Calculated properties

| compound | symmetry | case | theory | n-type PF_max (300 K, τ = 10 fs) [μW/(cm K²)] | (S²σ)_max for hole doping (CRTA, τ = 10 fs, T = 300 K) [μW/(cm K²)] |
|---|---|---|---|---|---|
| Au2BrCl | P42cm | temperature: 300, doping: 19 | a relaxation time of 10 fs in r2SCAN | 4.2 | 29.3 |